Simulation summary

Compound; Space group; System; Theory; Remark; Electron band mass [m0]
InGa4AlN6; Cm; -; DFT (PBEsol); -; 0.16
orthorhombic Pb₂ZrTiO₆ (PZT 50/50); Pmm2, orthorhombic; (001) biaxial strain, ε_∥ = +1%, ε_⊥ = 0; SCAN; doubtful; 0.51